{"formula": "InAs(110) at zero adsorbate coverage", "case": "etch step (*AsH)(*Cl)InCl2 → the surface without it + InCl3(g) (InCl3 leaving; once the site has reacted with 3 HCl), in-plane supercell area: 1.57 nm2", "xc": "r2SCAN+rVV10", "remark": "not checked against measurements", "overall reaction energy to the desorbed products [eV]": 1.86, "desorption energy of the volatile product [eV]": 1.86}
{"formula": "reaction SiF* → F* + Si* on Si-terminated NbSi2(10-12) precovered with 13.7 Si per nm²", "case": "periodic surface cell of 1.53 square nanometres", "xc": "optB88-vdW//rev-vdW-DF2", "remark": "not checked against measurements; the surface itself rearranges; the layer has a lower arrangement that the search missed", "reaction energy with each species adsorbed separately [eV]": -0.56}